[LDA] InAlGa2Sb4 (Amm2): VRH shear modulus G = 29.63 GPa, E_VRH = 75.00 GPa, ν (Hill average) = 0.265, Vickers hardness (empirical model) = 4.475 GPa, aggregate compressional wave velocity V_P = 4.135 km/s